clean (0001) face of Al2O3 in the alpha phase, surface Al atom (bonded to 3 O, and to F of the adsorbate; 0.5 Å above the adsorbate-free surface's top heavy atom; one of 2 alike) beside reacted SiF2 (split into Si (on O) and 2 × F (on Al)), 0.73 nm⁻² coverage; HSE06 ΔSCF on r2SCAN+rVV10 geometries (remark: its lab check passed, but had no case like this; other products may be lower); ΔE_B(Al 2p3/2) relative to the substrate line -0.35 eV